DFT results

ZnO, Tc dopant on a Zn site, charge +1, spin 2, about Cs symmetry, nucleus: Zn with 4 O at 1.95 to 1.96 Å, 3.41 Å from the atom with the most spin, mean of 2 alike / r²SCAN on HSE06 geometries (remark: the isotropic part lacks core polarization) / isotropic ⁶⁷Zn hyperfine coupling a: 4.14 MHz / axial ⁶⁷Zn hyperfine coupling b (A∥ = a + 2b): 0.27 MHz